{"compound": "Rh6In3B2Sn2", "space_group": "P-62m, #189", "system": "neutral tin vacancy (V_Sn), supercell of 26 atoms", "method": "HSE06", "DOS within ~0.4 eV of EF [states/eV per atom]": 0.325}
{"compound": "Pt7Cu", "space_group": "Fm-3m, #225", "system": "substitutional lead on the copper site (Pb_Cu), substituted fraction x = 1/4", "method": "r²SCAN", "DOS within ~0.4 eV of EF [states/eV per atom]": 1.073}
{"compound": "Hf2PtSi2", "space_group": "P4/mbm", "method": "r²SCAN", "DOS within ~0.4 eV of EF [states/eV per atom]": 0.345}
{"compound": "BaMg5Al2", "space_group": "Immm, #71", "system": "substitutional strontium on the barium site (Sr_Ba), doped with 25% strontium", "method": "optB88-vdW", "DOS within ~0.4 eV of EF [states/eV per atom]": 0.382}
{"compound": "TiNb2Cu", "space_group": "P4mm, #99", "system": "substitutional molybdenum on the titanium site (Mo_Ti), substituted fraction x = 1/8", "method": "HSE12", "DOS within ~0.4 eV of EF [states/eV per atom]": 0.656}
{"compound": "YAlGe", "space_group": "I4/mmm", "system": "Ga substituting for Al, 1 in 10", "method": "HSE06", "DOS within ~0.4 eV of EF [states/eV per atom]": 0.361}
{"compound": "TaB2", "space_group": "P-3m1", "method": "HSE06", "DOS within ~0.4 eV of EF [states/eV per atom]": 0.292}
{"compound": "A15 Mo3Sn", "space_group": "Pm-3n", "system": "La substituting for Mo, 16.7% La", "method": "r²SCAN", "DOS within ~0.4 eV of EF [states/eV per atom]": 0.710}